First-principles data

[r2SCAN+rVV10] (0001)-oriented β-Si3N4 surface functionalized with chlorine at 6.0 atoms/nm² and NH at 6.0 groups/nm², reaction N-H* + HfCl4 → N-HfCl3* + HCl, 1.50 nm² cell: length of the new Hf-N bond in the product = 2.32 Å
[r2SCAN+rVV10] alpha-cristobalite SiO2(101) with 4.9 surface NH2 sites/nm², reaction N-H* + Hf(NEtMe)4 → N-Hf(NEtMe)3* + HNEtMe (Hf(NEtMe)4 = tetrakis(ethylmethylamido)hafnium), 1.63 nm² cell (remark: the slab has a lower form; the surface is metastable, as it has a lower form): length of the new Hf-N bond in the product = 2.06 Å